Computed values

Copper on the ruthenium site in tetragonal MgLaRu2Ge2 (space group No. 99) (1-in-8 replacement) was studied in PBEsol, where its average DOS within approximately ±0.4 eV of the Fermi level equals 0.535 states/eV per atom.

Within MS-PBEl, lead on the tin site in trigonal In7Sn2 (space group No. 162) (1-in-6 replacement) is found to have an average DOS within approximately ±0.4 eV of the Fermi level of 0.465 states/eV per atom.

A neutral missing aluminum atom (site 3 of 3) in trigonal Ga3Al3N5As (space group No. 156) (48-atom supercell) was studied in r2SCAN, where its average DOS within approximately ±0.4 eV of the Fermi level equals 0.070 states/eV per atom.

Iron on the copper site in cubic DyAgCu4 (space group No. 216) (1-in-16 replacement) was studied in PBEsol (remark: doubtful), where its average DOS within approximately ±0.4 eV of the Fermi level equals 1.265 states/eV per atom and its total spin moment ms of the cell equals 21.42 μB.

Within TM, hexagonal CaNb6Sn6 (space group No. 191) is found to have an average DOS within approximately ±0.4 eV of the Fermi level of 0.515 states/eV per atom.

Within PBEsol, Zr substituting for Hf in HfTiCu3 (space group P4/nmm) (1 in 8) is found to have an average DOS within approximately ±0.4 eV of the Fermi level of 0.511 states/eV per atom.

Within r²SCAN+SOC, tetragonal ScRhPt2 (space group No. 123) is found to have an average DOS within approximately ±0.4 eV of the Fermi level of 0.753 states/eV per atom.

Within WC, rhenium on the platinum site in hexagonal Pt2Si3 (space group No. 194) (dopant: Re, 25%) is found to have an average DOS within approximately ±0.4 eV of the Fermi level of 0.386 states/eV per atom.

Within r²SCAN+SOC, titanium on the niobium site (12-fold site) in monoclinic Nb2B3 (space group No. 15) (1-in-20 replacement) is found to have an average DOS within approximately ±0.4 eV of the Fermi level of 0.274 states/eV per atom.

A neutral palladium self-interstitial in monoclinic BaPdBiSb (space group No. 11) (32-atom supercell) was studied in PBEsol, where its average DOS within approximately ±0.4 eV of the Fermi level equals 0.401 states/eV per atom.

Co5Pt3Ni6 (space group P3m1) was studied in r2SCAN, where its average DOS within approximately ±0.4 eV of the Fermi level equals 1.002 states/eV per atom, its near-EF spin polarization equals -70.65 % and its maximum spin magnetic moment on a single atom equals 2.018 μB.

Zn substituting for Al in Pd3Al (space group P4/mbm) (1 in 8) was studied in PBEsol, where its average DOS within approximately ±0.4 eV of the Fermi level equals 0.680 states/eV per atom.

A neutral carbon interstitial in tetragonal VNbMo2O10 (space group No. 99) (28-atom supercell) was studied in r2SCAN, where its average DOS within approximately ±0.4 eV of the Fermi level equals 0.208 states/eV per atom and its maximum spin magnetic moment on a single atom equals 0.647 μB.

Within LDA, a neutral missing bismuth atom in hexagonal Ca5Bi3 (space group No. 193) (32-atom supercell) is found to have an average DOS within approximately ±0.4 eV of the Fermi level of 0.400 states/eV per atom.

Within PBEsol, a neutral missing platinum atom in rhombohedral IrPt3Sb8 (space group No. 148) (24-atom supercell) is found to have an average DOS within approximately ±0.4 eV of the Fermi level of 0.422 states/eV per atom.

orthorhombic TiTa2B4 (space group No. 71) was studied in SOGGA, where its average DOS within approximately ±0.4 eV of the Fermi level equals 0.192 states/eV per atom.

Within PBEsol, a neutral W vacancy (site 2 of 3) in W3Mo (space group C2/m) (32-atom cell) is found to have an average DOS within approximately ±0.4 eV of the Fermi level of 0.528 states/eV per atom.

A neutral missing yttrium atom in tetragonal YSc2AlC (space group No. 123) (30-atom supercell) was studied in r²SCAN+SOC, where its average DOS within approximately ±0.4 eV of the Fermi level equals 0.500 states/eV per atom.

Within LDA, hexagonal ordered Hf0.5Ti0.5Te (space group No. 189) is found to have an average DOS within approximately ±0.4 eV of the Fermi level of 0.434 states/eV per atom.

A neutral missing molybdenum atom in tetragonal MoPd6Zn (space group No. 123) (32-atom supercell) was studied in GAM, where its average DOS within approximately ±0.4 eV of the Fermi level equals 0.799 states/eV per atom.

Calcium on the magnesium site in tetragonal ordered Mg0.5Zn0.5La2 (space group No. 123) (1-in-4 replacement) was studied in rev-vdW-DF2 (remark: doubtful: it relaxed to a cell whose proportions differ from the given one's by over 8%), where its average DOS within approximately ±0.4 eV of the Fermi level equals 1.229 states/eV per atom.

P substituting for S in Sn3Ge2S2Se8 (space group P-3m1) (1 in 6) was studied in vdW-DF-cx, where its average DOS within approximately ±0.4 eV of the Fermi level equals 0.367 states/eV per atom.

trigonal Ca3AuSn3Ge2 (space group No. 157) was studied in HISS, where its average DOS within approximately ±0.4 eV of the Fermi level equals 0.319 states/eV per atom.

triclinic Ta2Ag (space group No. 2) was studied in r2SCAN, where its average DOS within approximately ±0.4 eV of the Fermi level equals 0.769 states/eV per atom.